- Sn4GeTe5 (space group C2/m), neutral Sn vacancy (site 2 of 2), 30-atom cell, from the pure elements: N12 (remark: doubtful: it includes the strain energy of another functional's geometry) formation energy E_f 0.44 eV
- YScPt4Al2 (space group P-6m2, no. 187), neutral Al vacancy, 32-atom simulation cell, with respect to the elemental phases: DFT-HSE06 (remark: doubtful: it includes the strain energy of another functional's geometry) formation energy E_f 3.13 eV
- Zr4Ru5Ga (space group P4/mmm, no. 123), neutral Ga vacancy, 40-atom simulation cell, with respect to the elemental phases: r2SCAN+SOC (remark: doubtful: it includes the strain energy of another functional's geometry) formation energy E_f 3.21 eV
- Sr2AuCu3Sn4 (space group P-4m2, no. 115), neutral Sn vacancy (site 1 of 3), 30-atom simulation cell, with respect to the elemental phases: PET-MAD-S 1.6 (machine-learned potential) formation energy E_f 1.39 eV
- ZnGaBi (space group F-43m), neutral N interstitial, 24-atom cell, from the pure elements: optB88-vdW (remark: doubtful: it includes the strain energy of another functional's geometry) formation energy E_f 1.07 eV
- TiTaAl4 (space group I-4m2, no. 119), neutral Al vacancy (next to 8 Al and 4 Ta), 24-atom simulation cell, with respect to the elemental phases: r2SCAN+D3(BJ) formation energy E_f 1.84 eV
- CsRbAg2ZrTe4 (space group P2, no. 3), neutral Ag vacancy (site 2 of 2), 36-atom simulation cell, with respect to the elemental phases: DFT (LDA) (remark: doubtful: it includes the strain energy of another functional's geometry) formation energy E_f 1.31 eV
- Ta3S2 (space group I4/mmm, no. 139), neutral C interstitial, 25-atom simulation cell, with respect to the elemental phases: SOGGA (remark: doubtful: it includes the strain energy of another functional's geometry) formation energy E_f 1.64 eV
- Na2AgAsS4 (space group I-4, no. 82), neutral S on the Ag site, 32-atom simulation cell, with respect to the elemental phases: DFT-PBEsol formation energy E_f 1.11 eV
- Ga4Al3P3As4 (space group Cm, no. 8), neutral H interstitial, 28-atom simulation cell, with respect to the elemental phases: r2SCAN+rVV10 formation energy E_f 1.93 eV
- PtTe2 (space group Pa-3, no. 205), neutral Te self-interstitial, 24-site supercell, μ_Pt at the Pt-rich limit: DFT-r2SCAN (remark: doubtful) formation energy E_f 4.30 eV
- BeCd2Zn5Te8 (space group R3m, no. 160), neutral Te vacancy (site 3 of 8), 48-atom simulation cell, with respect to the elemental phases: DFT-r2SCAN formation energy E_f 3.05 eV
- Sc3InGaN5 (space group R3m, no. 160), neutral Sc vacancy (site 2 of 3), 40-atom simulation cell, with respect to the elemental phases: DFT-HSE06 (remark: doubtful: it includes the strain energy of another functional's geometry) formation energy E_f 11.63 eV
- Ga4AlAsSb4 (space group Cm, no. 8), neutral Ga vacancy (site 2 of 4), 30-atom simulation cell, with respect to the elemental phases: DFT-HSE06 (remark: doubtful: it includes the strain energy of another functional's geometry) formation energy E_f 3.28 eV
- HfZr4Se10 (space group C2/m, no. 12), neutral Se vacancy (site 3 of 5), 30-atom simulation cell, with respect to the elemental phases: PET-OMat-S (machine-learned potential) (remark: doubtful: it includes the strain energy of another functional's geometry) formation energy E_f 2.67 eV
- La2PdSi3 (space group P6/mmm), neutral Pd vacancy, 24-atom cell, from the pure elements: PET-MAD-S 1.6 (machine-learned potential) formation energy E_f 1.98 eV
- BaAuGe (space group P6_3/mmc, no. 194), neutral Ge vacancy, 24-atom simulation cell, with respect to the elemental phases: DFT-PBEsol (remark: doubtful) formation energy E_f 1.14 eV
- Sn5Si2Ge7 (space group R3m), neutral Sn vacancy (site 5 of 5), 42-atom cell, from the pure elements: DFT-PBEsol (remark: doubtful: a label or description may not fit the structure that was computed) formation energy E_f -0.05 eV
- In4Ga4As3Sb5 (space group P1), neutral Ga vacancy (site 3 of 4), 32-atom cell, from the pure elements: DFT-HSE06 (remark: doubtful: it includes the strain energy of another functional's geometry) formation energy E_f 3.10 eV
- CaIrGa3 (space group I4mm, no. 107), neutral Ga vacancy (8-fold site), 25-atom simulation cell, with respect to the elemental phases: DFT-HSE06 (remark: doubtful: it includes the strain energy of another functional's geometry) formation energy E_f 1.35 eV
- Sc8C3NS3 (space group R-3m, no. 166), neutral C on the S site, 30-atom simulation cell, with respect to the elemental phases: DFT-PBEsol formation energy E_f 4.07 eV
- Zr2PtS6 (space group P-3m1, no. 164), neutral Pt vacancy, 36-atom simulation cell, with respect to the elemental phases: r2SCAN+D3(BJ) formation energy E_f 4.17 eV
- ScRh2CoB (space group P4/mmm), neutral Sc-on-Co antisite, 30-atom cell, from the pure elements: MACE-MPA-0 (machine-learned potential) formation energy E_f -0.03 eV
- Ni9Si2Sb (space group P4/mmm, no. 123), neutral Sb vacancy, 48-atom simulation cell, with respect to the elemental phases: r2SCAN+rVV10 formation energy E_f 2.11 eV